Calculations on Y_Ti in Si1 Ti1 (Pnma) (rich limits set by the pure elements or spontaneous vacancies, ignoring other compounds) with PBEsol on r²SCAN geometries (remark: not checked against measurements) yield an Y impurity formation energy in the Ti-rich limit, referenced to bulk Y of 1.11 eV and an Y impurity formation energy in the Si-rich limit, referenced to bulk Y of -0.60 eV.